PtYSi [Pnma] by HSE06 -> density of states N(E) averaged over approximately EF ± 0.4 eV 0.310 states/eV per atom
Hf3Si2 [P4/mbm] by WC -> density of states N(E) averaged over approximately EF ± 0.4 eV 0.669 states/eV per atom
Pd2Ta [Immm], indium substituting for tantalum, 1 out of 9 by r2SCAN+SOC -> density of states N(E) averaged over approximately EF ± 0.4 eV 0.543 states/eV per atom
TaNb7 [I4/mmm], neutral Nb-on-Ta antisite, 32-atom cell by MS0 -> density of states N(E) averaged over approximately EF ± 0.4 eV 1.407 states/eV per atom
Zn2Fe [I41/amd] by PBEsol -> density of states N(E) averaged over approximately EF ± 0.4 eV 0.609 states/eV per atom, DOS spin polarization near EF -46.68 %, Voigt–Reuss–Hill shear modulus 49.79 GPa, E_Hill 132.8 GPa, elastic stiffness constant C11 164.8 GPa, elastic stiffness constant C12 106.4 GPa
CuNi3Co3 [P63/m], platinum substituting for nickel, 1 out of 12 by r2SCAN -> density of states N(E) averaged over approximately EF ± 0.4 eV 0.921 states/eV per atom, DOS spin polarization near EF -68.24 %, total spin magnetic moment of the cell 31.57 Bohr magnetons, highest spin magnetic moment among all atomic sites 2.019 Bohr magnetons
PbO2 [Pnma], aluminum substituting for lead, 1 out of 8 by r2SCAN -> density of states N(E) averaged over approximately EF ± 0.4 eV 0.598 states/eV per atom
BaAg2Sn2 [Fmmm] by r2SCAN+SOC -> density of states N(E) averaged over approximately EF ± 0.4 eV 0.380 states/eV per atom
Hf2Sc2N3 [P-1], neutral vacant hafnium site, supercell size: 28 atoms by r2SCAN+D3(BJ) -> density of states N(E) averaged over approximately EF ± 0.4 eV 0.318 states/eV per atom
V3Ti3W2Si8 [Pmm2], manganese substituting for tungsten (next to 6 Si, 2 Ti and 4 W), 1 out of 4 by PBEsol -> density of states N(E) averaged over approximately EF ± 0.4 eV 0.632 states/eV per atom
IrNbSr [P4/nmm], hafnium substituting for niobium, 1 out of 8 by PBEsol -> density of states N(E) averaged over approximately EF ± 0.4 eV 0.817 states/eV per atom
AlCu2Pt4Ru [P4/mmm], neutral aluminum antisite on the copper site (next to 8 Pt and 4 Ru), supercell size: 32 atoms by HSE06 -> density of states N(E) averaged over approximately EF ± 0.4 eV 0.492 states/eV per atom